DFT results

compound; space group; method; result
BaPdIn3; No. 63; DFT-r2SCAN; "mean Bader charge (Ba) 1.25 e; mean Bader charge (Pd) -0.93 e; mean Bader charge (In) -0.11 e"
Y2Fe2Rh2IrB4; Fmmm; DFT-r2SCAN; "mean Bader charge (Y) 1.76 e; mean Bader charge (Fe) 0.24 e; mean Bader charge (Rh) -0.78 e; mean Bader charge (Ir) -1.21 e; mean Bader charge (B) -0.31 e"
Sr5RhCl5; No. 12; r²SCAN+rVV10; "mean Bader charge (Sr) 1.42 e; mean Bader charge (Rh) -2.64 e; mean Bader charge (Cl) -0.89 e"
Gd3Mg2Au3Al; No. 38; DFT-r2SCAN; "mean Bader charge (Gd) 1.50 e; mean Bader charge (Mg) 1.40 e; mean Bader charge (Au) -2.67 e; mean Bader charge (Al) 0.72 e"
Sc5TiRh6; No. 65; DFT-r2SCAN; "mean Bader charge (Sc) 1.58 e; mean Bader charge (Ti) 1.48 e; mean Bader charge (Rh) -1.56 e"
NbVWMo3; P21/m; DFT-r2SCAN; "mean Bader charge (Nb) 0.34 e; mean Bader charge (V) 0.61 e; mean Bader charge (W) -0.29 e; mean Bader charge (Mo) -0.22 e"
VCr5Rh6; No. 71; DFT-r2SCAN; "mean Bader charge (V) 1.21 e; mean Bader charge (Cr) 0.80 e; mean Bader charge (Rh) -0.87 e"
cubic Mn3B7O13Cl; -; r²SCAN+U; "mean Bader charge (Mn) 1.57 e; mean Bader charge (B) 2.43 e; mean Bader charge (O) -1.61 e; mean Bader charge (Cl) -0.81 e"
Ru5Rh; No. 8; DFT-r2SCAN; "mean Bader charge (Ru) 0.04 e; mean Bader charge (Rh) -0.19 e"
Au5GaSb; No. 123; DFT-r2SCAN; "mean Bader charge (Au) -0.27 e; mean Bader charge (Ga) 0.71 e; mean Bader charge (Sb) 0.62 e"
Cr4ZnC2P; No. 187; DFT-r2SCAN; "mean Bader charge (Cr) 1.11 e; mean Bader charge (Zn) -0.39 e; mean Bader charge (C) -1.57 e; mean Bader charge (P) -0.91 e"
C7H10Cl2F6N3O4P3; P21; r²SCAN+rVV10; mean Bader charge (F) -0.66 e
K4TlF5; No. 87; DFT-r2SCAN; "mean Bader charge (K) 0.87 e; mean Bader charge (Tl) 0.81 e; mean Bader charge (F) -0.86 e"
Ni9RuAl2; P4/mmm; DFT-r2SCAN; "mean Bader charge (Ni) -0.45 e; mean Bader charge (Ru) -0.03 e; mean Bader charge (Al) 2.02 e"
CrPd15Cu4; P4/mmm; DFT-r2SCAN; "mean Bader charge (Cr) 1.04 e; mean Bader charge (Pd) -0.15 e; mean Bader charge (Cu) 0.31 e"
ScZrFeNi; No. 99; DFT-r2SCAN; "mean Bader charge (Sc) 1.44 e; mean Bader charge (Zr) 1.28 e; mean Bader charge (Fe) -1.33 e; mean Bader charge (Ni) -1.39 e"
YTe3; No. 63; r²SCAN+rVV10; "mean Bader charge (Y) 1.82 e; mean Bader charge (Te) -0.61 e"
GdTc3O12; R3c; DFT-r2SCAN; "mean Bader charge (Gd) 2.30 e; mean Bader charge (Tc) 2.63 e; mean Bader charge (O) -0.85 e"
C11H12O7S; P21/m; r²SCAN+rVV10; "mean Bader charge (C) 0.42 e; mean Bader charge (H) 0.24 e; mean Bader charge (O) -1.25 e; mean Bader charge (S) 1.26 e"
Y5ZrIn6; No. 12; DFT-r2SCAN; "mean Bader charge (Y) 1.33 e; mean Bader charge (Zr) 0.82 e; mean Bader charge (In) -1.24 e"
SrRhPdSn2; No. 129; DFT-r2SCAN; "mean Bader charge (Sr) 1.43 e; mean Bader charge (Rh) -0.78 e; mean Bader charge (Pd) -1.01 e; mean Bader charge (Sn) 0.18 e"
Pd5Au6Bi; Immm; DFT-r2SCAN; "mean Bader charge (Pd) 0.02 e; mean Bader charge (Au) -0.15 e; mean Bader charge (Bi) 0.80 e"
LiBa2NpO6; C2/m; DFT-r2SCAN; "mean Bader charge (Li) 0.91 e; mean Bader charge (Ba) 1.62 e; mean Bader charge (Np) 2.82 e; mean Bader charge (O) -1.16 e"
SnSbSe; No. 166; r²SCAN+rVV10; "mean Bader charge (Sn) 0.78 e; mean Bader charge (Sb) -0.05 e; mean Bader charge (Se) -0.73 e"